* β-silicon nitride (P6_3/m), Tc(Si) defect, charge +2, spin 1/2, about Cs symmetry, nucleus: N with 2 Si at 1.78 to 1.79 Å and 1 Tc at 1.83 Å, 1.83 Å from the atom with the most spin: DFT-HSE06 principal component of A(¹⁴N) with the smallest absolute value 0.68 MHz, intermediate-magnitude principal value of the ¹⁴N hyperfine tensor -4.79 MHz, largest-magnitude principal value of the ¹⁴N hyperfine tensor -7.56 MHz, core contribution to A_iso(¹⁴N) 0.33 MHz
* WC (P-6m2), Ti migration by the vacancy mechanism, on W's site, paired with a vacancy of W: PBEsol on r²SCAN geometries (remark: not checked against measurements; may not be converged with the cell's size) vacancy–solute binding energy, positive for attraction 0.38 eV
* copper (Fm-3m), random distribution of Pd on the Cu sublattice, defect-to-lattice-site ratio 25.0:100, frozen ions, orientationally averaged: PBEsol + Kubo-Greenwood residual (zero-temperature) resistivity 12.9 μΩ·cm, specific residual resistivity of the defects ρ0/c 0.52 μΩ cm per % of sites
* nitrogen vacancy near the Al2O3/GaN(0001) interface, 0.9 Å from the Al2O3/N-face GaN(000-1) interface (interface 2), on the GaN side: DFT-HSE06 (remark: one site in one model; a metastable level; a lower state of another sort isn't counted; this method missed its lab check) trap energy ET − EV for the +3/+2 transition, with respect to the GaN valence band 0.83 eV
* free-standing Hf0.5Zr0.5O2 slab (parent phase: polar orthorhombic Pca21, orientation: (001), cation layers: 6), polar axis c, Hf and Zr in alternate planes, with 1 × (3 O replaced by 2 N) on each face per 26 Å² cell, faces named by its polarization as cut: PBEsol on r²SCAN+rVV10 geometries (remark: not checked against measurements; the film left that phase as it relaxed, and what it became depends on the search) ΔE_vac (P+ surface minus P− surface) 1.38 eV
* amorphous ZrO2 on amorphous Al2O3, O vacancy (charge 0; 4.1 Å into the amorphous ZrO2 from the interface; nearest its centre are O at 1.7 Å, O at 2.1 Å and O at 2.1 Å) in a stack: PBEsol on HSE06 geometries (remark: atoms' shifts narrowly missed their lab check; one small model of the interface; includes a wider rearrangement of the stack) O 1s ΔBE due to the defect (initial state, single atom, r = 1.7 Å from the defect centre) 0.06 eV, defect-induced O 1s XPS binding energy shift in the initial-state approximation for the one atom of the lower-valued of 2 types located 2.1 Å from the center of the defect 0.00 eV, defect-induced O 1s XPS binding energy shift in the initial-state approximation for the one atom of the higher-valued of 2 types located 2.1 Å from the center of the defect 0.44 eV, Zr 3d ΔBE due to the defect (initial state, single atom, r = 2.2 Å from the defect centre) -0.08 eV, Zr 3d ΔBE due to the defect (initial state, single atom, r = 2.4 Å from the defect centre) -0.52 eV, Zr 3d ΔBE due to the defect (initial state, single atom, r = 2.5 Å from the defect centre) 0.33 eV
* Rh (Fm-3m), C-F pair (interstitial C and F off-centre on a vacant Rh site), 108-site supercell, 3.75 Å apart, sharing no host neighbours, C beside 6 Rh, F beside 3 Rh: DFT-r2SCAN (remark: not checked against measurements; may include binding to the vacancy beside F) E_bind (> 0 attractive, < 0 repulsive) 0.279 eV
* 4H-SiC (P63mc), B on C's site next to Mg on Si's site, on the hexagonal site of Si and the quasi-cubic site of C, net spin 2 μB at charge +1 and 1 μB at charge 0, in a metastable form at charge +1: HISS (remark: one charge is never the lowest (negative U); from an extrapolated curve; such barriers missed their lab check, and real ones can be far lower) classical barrier for hole capture at charge state 0 (configuration-coordinate diagram) 0.00 eV
* homogeneous gas reaction in which HfH2(CH3O)2 and SiH4 swap ligands to yield HfH3(CH3O) and SiH3OCH3: r²SCAN-D4//ωB97X-D3(BJ) (remark: not checked against measurements) heat of reaction ΔH at 298 K 126.5 kJ mol⁻¹
* Ir(acac)(CO)2* → Ir(CH3C(O)CC(CH3)O)(CO)2* + H* on Ir(211) with an Si precoverage of 2.2 per nm², 1.82 nm² cell, acac: acetylacetonate: r²SCAN+rVV10//rev-vdW-DF2 (remark: the same calculation in rev-vdW-DF2 missed its lab check on clean surfaces' barriers) activation energy from the adsorbed reactant 0.72 eV, apparent activation energy relative to the gas-phase reactant -3.32 eV
* B substituting for Si at the Σ5 (210)[001] symmetric tilt grain boundary in diamond-cubic Si, Si-site substitutional, d = 0.8 Å from the boundary plane, q = -1, 1 solute per 0.99 nm² of boundary area: DFT-r2SCAN (remark: not checked against measurements; no finite-size charge correction) impurity segregation energy with respect to the substitutional position in bulk Si (negative = attractive) 0.01 eV
* α-cristobalite SiO2(101) with 4.9 single silanols per nm², band of the rock of CH3 bonded to N (the 3rd highest in wavenumber of 3 such; 4 modes per cell) at the reacting site after the step O-H* + HfCp(NMe2)3 → O-Hf(C5H5)(NMe2)2* + HNMe2, 1.6 nm² cell: DFT-PBEsol (remark: such values missed their lab check in r2SCAN+rVV10; the product may have lower forms) intensity-weighted mean harmonic frequency 1038 cm-1